{"compound": "C36 TaCo2", "space_group": "P63/mmc", "method": "r2SCAN", "μ_0M [T]": 0.99, "Fermi-level spin polarization [%]": 19}
{"compound": "LaScSn intermetallic", "space_group": "P4/nmm, #129", "method": "r2SCAN", "μ_0M [T]": 0.25, "Fermi-level spin polarization [%]": 58}
{"compound": "lithium magnesium manganese oxide Li2Mg3MnO6", "space_group": "C2/m, #12", "method": "r2SCAN+U", "μ_0M [T]": 0.33}
{"compound": "cerium uranium oxide CeU2O6", "space_group": "P-3m1, #164", "method": "r2SCAN+U", "μ_0M [T]": 0.38, "Fermi-level spin polarization [%]": 100}
{"compound": "Ca2YbSbO6", "space_group": "Pc, #7", "method": "r2SCAN", "μ_0M [T]": 0.090}
{"compound": "rubidium uranium bromide Rb2UBr6", "space_group": "P21/c, #14", "method": "r2SCAN+U", "μ_0M [T]": 0.067}
{"compound": "Sr4Th3PuN8", "space_group": "R-3m", "method": "r2SCAN", "μ_0M [T]": 0.16}
{"compound": "TiFe4In intermetallic", "space_group": "F-43m, #216", "method": "r2SCAN", "μ_0M [T]": 1.08, "Fermi-level spin polarization [%]": -21}